First-principles data

crystal & space group & method & result \\
\hline
BaWO4 & P21/c & r2SCANh & theoretical electronic band gap 4.99 eV \\
WC-type RuB & - & r²SCAN & lowest principal value of ρe-ph at room temperature from r2SCAN with any correction for spin-orbit interaction 4.98 μΩ·cm \\
CaNiGe2O6 & C2/c & Boltzmann equation in r2SCAN+U & wave-like tunneling fraction of the lattice thermal conductivity at room temperature from the Boltzmann transport equation with r2SCAN+U 8.66 %; r2SCAN+U BTE mode-averaged phonon linewidth normalized by frequency at room temperature 1.80 % \\
Ca6PbO8 & Fm-3m & HSE & ΔHf -2.58 eV atom⁻¹ \\